DFT results

- amorphous InGaZnO₄ generated with a cooling rate of 3 K/ps, In atom (bonded to 6 O; 3.72 Å from the defect) at an O vacancy holding two H (charge 0; as two H on metals; the missing O was bonded to 2 In and 1 Ga; nearest metals Ga at 1.9 Å, In at 2.0 Å, In at 2.5 Å, Zn at 3.1 Å and Ga at 3.4 Å): LAK on r2SCAN geometries (remark: such values missed their lab check, which had only other elements; a learned potential made the glass) quadrupole coupling C_Q of ¹¹⁵In -234 MHz